ordered Hf1.5Zr1.5In4 (Amm2, #38); DFT-r2SCAN; average distance from Zr to its 10 nearest neighbors: 3.114 angstrom
Hf3ZrPt4Al2Bi2 (C2, #5); DFT-r2SCAN; average distance from Zr to its 10 nearest neighbors: 3.004 angstrom; average distance from Hf to its 10 nearest neighbors: 2.994 angstrom